DFT results

Within r2SCAN+rVV10, an N atom (in C12H31MoN4; bonded to H, 2 C and Mo; donating an H bond to O) of reacted Mo(NtBu)2(NMe2)2 (turned into C12H31MoN4 (with H from the slab, on O)) on OH-terminated amorphous Al2O3 (7.2 OH nm⁻²) (coverage 0.45 per nm²) (remark: one small patch, and a learned potential made the glass; the surface is metastable, as it has a lower form; other products may be lower) is found to have a N-H bond distance of 1.03 Å, a N-C bond distance of 1.47 Å, a N-Mo bond distance of 2.25 Å, a r(H···O) as hydrogen-bond donor of 1.82 Å and a Δz above the uppermost heavy atom of the adsorbate-free surface of 0.2 Å.